First-principles data

compound; space group; system; method; result
Ba2Zn2O2SeTe; P3m1; (11-20) surface, 4.2 Å film; HSE; surface formation energy 0.3 J/m^2
CaNi4Sb2; P42/mnm; -; HSE; near-Fermi-level density of states (DOS, window half-width ≈ 0.4 eV) 0.542 states/eV per atom
rhombohedral tantalum rhodium carbide Ta2RhC; R-3m; V_Rh×, 28-atom cell; MS-B86bl; near-Fermi-level density of states (DOS, window half-width ≈ 0.4 eV) 0.552 states/eV per atom
monoclinic Bi2Sb2SeTe5; C2/m; Mn_Bi, 1 in 6; MACE-MPA-0+D3(BJ) (machine-learned potential); energy of substitution 0.3 eV